According to a mean-field microkinetic model on r²SCAN+rVV10//rev-vdW-DF2 (worse than guessing on published processes), the thermal Ir ALD process (precursor: (1,5-cyclooctadiene)(ethylcyclopentadienyl)iridium(I), reactant: N₂H₄, substrate: Ir(211)) (doses: 10 Pa for 2 s then 100 Pa for 10 s, with 5 s purges, cod: 1,5-cyclooctadiene) (remark: this model missed its lab check; every site acts as a step edge in the model; the precursor already loosens a ligand as it lands; the model has no sink for the precursor's carbon, so any that stays limits growth; no growth of Ir, with solid C favoured; that may be false, as this functional puts deposition too far uphill) has a net Ir GPC at 100 °C of 0.00 atoms/nm², a net Ir GPC at 200 °C of 0.00 atoms/nm² and a net Ir GPC at 300 °C of 0.00 atoms/nm². According to a mean-field microkinetic model on r²SCAN+rVV10//rev-vdW-DF2 (worse than guessing on published processes), a thermal ALD recipe for IrSi (pulse order: Ir(CH₂CHCH₂)(CO)₃, SiH₃CH₃) on IrSi(011) with Si surface termination (b < a < c cell) (doses: 10 Pa for 2 s then 100 Pa for 10 s, with 5 s purges) (remark: this model missed its lab check; growth from the precursor alone may be false; the model has no sink for the precursor's carbon, so any that stays limits growth; no growth of IrSi; that may be false, as this functional puts deposition too far uphill) has a net Ir GPC at 100 °C of 0.00 atoms/nm² and a net Si GPC at 100 °C of 0.00 atoms/nm².